Simulation summary

A (001) slab of AlBiO3 (thickness ≈ 10 Å, indices referred to the ordered cell) was studied in HISS+SOC, where its computed electronic band gap equals 3.01 eV.

Within mBEEF, the orthorhombic Cu2NiSc3(010) surface (space group Cmmm, #65) (6.7-Å-thick slab) is found to have a DOS near E_F (about ±0.2 eV) of 0.813 states/eV per atom.

A sheet of ZrSnSe4 (space group Pmn21) (2 layers) was studied in r2SCAN+D3(BJ), where its WF equals 6.15 eV.

Within DFT (PBEsol), neutral antisite Si on the Ge sublattice (Si(Ge)) in orthorhombic TaTi3Ge2Si6 (space group C222, #21) (24-atom cell, chemical potentials of the pure elements) is found to have a defect formation energy of -0.31 eV.